Simulation summary

According to hybrid DFT (HSE06), Mn2GeS4 (Pnma) has a calculated bandgap of 2.16 eV.
According to HSE06+D3, FeWO4Cl (P4/nmm) has a calculated bandgap of 3.74 eV.
According to DD-RSH-CAM with spin-orbit coupling, ordered Mg0.5Hg0.5SnP2 (I-4) has a calculated bandgap of 1.29 eV.
At the hybrid DFT (HSE06) level, Zn2AsI (I-42d) shows a calculated bandgap of 2.24 eV.
At the r2SCAN+rVV10 level, AlP3O9 (Cc) shows a calculated bandgap of 6.56 eV.
According to DFT (r2SCAN), epsilon-Mn4N has a calculated bandgap of 0.00 eV.
According to HSE06+D3, AlSbSe3 (Cmc21) has a calculated bandgap of 1.92 eV.
At the DFT (r2SCAN) level, BaSr2O3 (P-3m1) shows a calculated bandgap of 3.08 eV.